First-principles data

vdW-DF3-opt2 run on Ti4Rh4As3P in P-43m finished: formation enthalpy = -0.90 eV atom⁻¹
HSE06 run on TaAl in P63/mmc finished: density of states N(E) averaged over approximately E_F ± 0.2 eV = 0.346 states/eV per atom, mean carrier speed at the Fermi energy = 7.267 10⁵ m/s
r²SCAN run on Pd2AuCuSn4, (10-10) thin film, thickness ≈ 11 Å, Pb substituted for the outermost Sn finished: density of states N(E) averaged over approximately E_F ± 0.2 eV = 0.461 states/eV per atom
evGW@r2SCAN run on La3AlO6 in Cmc21, P_O center (site 3 of 4), 1/24 substitution finished: calculated largest spacing between adjacent energy levels near the Fermi level = 3.195 eV, calculated electronic gap between occupied and empty levels = 2.870 eV
vdW-DF-cx run on Rb2Na2Cd2Te3Se in Pm (remark: doubtful: the cell and its end members may not have kept one structure) finished: enthalpy of mixing ΔH_mix from the P2/m end members RbNaCdTe2 and RbNaCdSe2 = 4.350 meV atom⁻¹
HSE06 run on TlC4O2F2 in P-1 finished: calculated largest spacing between adjacent energy levels near the Fermi level = 4.106 eV, calculated electronic gap between occupied and empty levels = 4.106 eV
r2SCAN+D3(BJ) run on Cd5Zn2Se7 in Cm, S_Se center (site 1 of 7), 1/21 substitution (remark: doubtful: it includes the strain energy of another functional's geometry) finished: ΔE_sub = -0.26 eV
PBEsol run on chalcopyrite silver aluminium sulfide in I-42d, Pd_Al center, 1/8 substitution (remark: doubtful: the moment doesn't fit the electron count, so bands are partly filled on this k-mesh) finished: total magnetic moment per cell = 1.593 μB, highest spin magnetic moment among all atomic sites = 0.467 μB